Simulation summary

hexagonal gallium nitride, interstitial N, charge +1, spin 1, about Cs symmetry, nucleus: Ga with 4 N at 1.90 to 1.96 Å, 1.96 Å from the atom with the most spin, mean of 3 alike by PBEsol on HSE06 geometries => quadrupole coupling eQVzz/h of ⁶⁹Ga 44.2 MHz, net spin on the atom (in its Voronoi cell) 0.039 electrons